Simulation summary

crystal & space group & system & functional & remark & result \\
\hline
Pb$_{2}$Cd$_{2}$S$_{3}$Te & Cm & uniaxial strain ∥ [010]: -0.8% & HSE & without LO-TO splitting & maximum zone-center phonon frequency (no LO-TO splitting) 241 1/cm \\
ZnGa$_{2}$O$_{4}$ (zinc gallium oxide) & Cmcm & - & r²SCAN+D3(BJ)-ATM & - & harmonic average of the effective mass of holes over crystal directions 1.393 mₑ \\
rock-salt ZrN & - & shear strain of +6.75% between the [001] and [110] directions & optPBE-vdW & - & minimum optical phonon frequency ω$_{min}$ at the Γ point (imaginary modes negative) 467.6 1/cm \\
LiSiNO & R3m & - & B1WC & - & computed direct band gap 6.093 eV \\
ordered SnS$_{1.75}$Se$_{0.25}$ & R3m & at a pressure of 4.5 GPa & GGA-PBEsol & - & minimum optical phonon frequency ω$_{min}$ at the Γ point (imaginary modes negative) 50.60 1/cm; orientation-averaged phonon thermal conductivity at room temperature 6.875 W/(m K); lattice contribution to the thermal conductivity normal to the c axis at room temperature 6.625 W/(m K); lattice thermal conductivity κ$_{L}$ along c at room temperature 7.377 W/(m K); Tr(κ$_{L}$)/3 at room temperature with zero isotopic mass variance 7.005 W/(m K) \\
Cu3Au-type Pt$_{3}$Sn & - & (111) biaxial strain, ε = +1% & GGA-PBEsol & - & density of states within about 0.2 eV of the Fermi energy 0.313 states/eV per atom; average band velocity magnitude at E$_{F}$ 3.062 10⁵ m/s; E$_{strain}$ 3.266 meV/atom; mean in-plane stress σ$_{∥}$ (positive = tensile) 3.126 GPa \\
SnNiSb & F-43m & - & LDA & - & volume 20 Å^3/atom \\
Ba$_{2}$IrO$_{6}$ (barium iridium oxide) & Fm-3m & - & r²SCAN & - & density of states within about 0.2 eV of the Fermi energy 0.645 states/eV per atom \\
Ca$_{3}$Mg$_{3}$N$_{4}$ (calcium magnesium nitride) & C2 & - & GGA-PBEsol & - & volume 15 Å^3/atom \\
WNi$_{2}$ intermetallic & Immm & (001) biaxial strain, ε = +1% & GGA-PBEsol & - & density of states within about 0.2 eV of the Fermi energy 0.609 states/eV per atom; average band velocity magnitude at E$_{F}$ 4.172 10⁵ m/s; E$_{strain}$ 3.917 meV/atom; mean in-plane stress σ$_{∥}$ (positive = tensile) 5.108 GPa \\
ordered Hf$_{0.5}$Zr$_{0.5}$N & P4/mmm & - & PET-OMat-S (machine-learned potential) & without LO-TO splitting & maximum zone-center phonon frequency (no LO-TO splitting) 486 1/cm \\
NaSr$_{2}$LiCl$_{6}$ (sodium strontium lithium chloride) & R3 & - & PET-OMAD-S (machine-learned potential) & - & Voigt–Reuss–Hill shear modulus 9.15 GPa; VRH-averaged elastic modulus E 23.98 GPa; elastic modulus C$_{11}$ 36.94 GPa; elastic modulus C$_{12}$ 19.57 GPa; elastic modulus C$_{13}$ 15.06 GPa; elastic modulus C$_{33}$ 23.44 GPa \\